Simulation summary

formula  symmetry  system  experimental value  theory  remark  surface energy [J/m²]
roquesite (copper indium sulfide)  -  (110) surface, 3.9 Å slab  -  DFT (LDA)  doubtful: it includes the strain energy of another functional's geometry  0.64
quicklime (CaO)  -  (001) surface, 7.2 Å slab  CaO (Fm-3m): mean surface energy = 1.31 J/m² (298 K, surface enthalpy)  SevenNet-0 (machine-learned potential)  -  0.62
FeRu3  P63/mmc  (0001) surface, 10.4 Å film  -  DFT-PBEsol  doubtful  3.08
beta1-NiZn  P4/mmm  (110) surface, 3.8 Å film  -  DFT-r2SCAN  -  1.78
SrCaGe  No. 62  (001) surface, 9.2 Å slab  -  SevenNet-l3i5 (machine-learned potential)  -  0.38
CdHgZn2S4  No. 156  (11-20) surface, 4.0 Å slab  -  DFT-PBE  -  0.19
thallium gallium telluride (TlGaTe2)  No. 140  (100) surface, 12.5 Å slab  -  DFT-r2SCAN  -  0.19
C49-titanium disilicide  -  (001) surface, 8.9 Å slab  -  PW91  doubtful: it includes the strain energy of another functional's geometry  1.53
ScAlO3  C2/m  (001) surface, 12.8 Å film  -  SevenNet-l3i5 (machine-learned potential)  -  0.97
MnCu5  No. 10  (001) surface, 6.3 Å slab  -  DFT-PBE  -  1.26
indium(III) nitride (InN)  -  (11-20) surface, 5.3 Å slab  -  PW91  doubtful: it includes the strain energy of another functional's geometry  1.42
3R-AgRhO2  -  (11-20) surface, 6.2 Å slab  -  SCAN  doubtful: it includes the strain energy of another functional's geometry  1.53
orthorhombic tridymite (silicon dioxide)  No. 20  (110) surface, 13.2 Å slab  SiO2 (amorphous): mean surface energy = 0.26 J/m² (296 K, total surface energy, anhydrous, heat of solution)  PBEsol+D3  doubtful: it includes the strain energy of another functional's geometry  1.86
NiMn  R-3m  (10-10) surface, 3.5 Å film  -  MEAM (force field)  -  1.64
GaAlN2  No. 156  (11-20) surface, 4.7 Å slab  -  PET-OMat-S (machine-learned potential)  -  2.02
fergusonite lutetium tantalate  No. 15  (010) surface, 10.9 Å slab  -  DFT-PBE  -  1.30
high-temperature clinoenstatite (magnesium metasilicate)  -  (001) surface, 7.4 Å slab  -  MACE-MPA-0+D3(BJ) (machine-learned potential)  -  1.47
InGaAl2P4  Cm  (010) surface, 9.8 Å film  -  vdW-DF-cx  doubtful: it includes the strain energy of another functional's geometry  1.00
triiron silicide (Fe3Si)  No. 225  (110) surface, 5.9 Å slab  -  MACE-MPA-0 (machine-learned potential)  -  2.20
Ti2GaAl  No. 47  (110) surface, 6.9 Å slab  -  DFT-PBE  -  1.60
Ti2Co4AgAl  Cmmm  (100) surface, 15.1 Å film  -  DFT-PBEsol  -  2.50
Al4SiO8  No. 12  (001) surface, 22.3 Å slab  -  DFT (LDA)  doubtful: it includes the strain energy of another functional's geometry  2.44
LiScS2  R-3m  (11-20) surface, 7.4 Å film  -  DFT-PBE  -  0.77
B20 manganese monosilicide  -  (001) surface, 9.0 Å slab  -  RPBE  doubtful: it includes the strain energy of another functional's geometry  1.87
L10 PdHg  -  (110) surface, 6.3 Å slab  -  DFT-PBE  doubtful: it includes the strain energy of another functional's geometry  0.60
CaH2  Fm-3m  (110) surface, 5.7 Å film  -  DFT-PBEsol  -  0.66
GeSiO4  No. 109  (110) surface, 8.6 Å slab  -  r2SCAN+rVV10  -  1.47
molybdenum diphosphide (MoP2)  No. 36  (010) surface, 5.6 Å slab  -  DFT-r2SCAN  doubtful: it includes the strain energy of another functional's geometry  1.35
WTiSi2  No. 44  (100) surface, 6.2 Å slab  -  DFT-PBEsol  -  2.36
PdAu  No. 129  (110) surface, 6.1 Å slab  -  DFT-PBE  -  1.30
titanium orthosilicate (TiSiO4)  No. 109  (110) surface, 4.4 Å slab  -  RPBE  doubtful: it includes the strain energy of another functional's geometry  0.23
CuInF4  No. 12  (100) surface, 6.9 Å slab  -  PET-MAD-S 1.6 (machine-learned potential)  -  0.95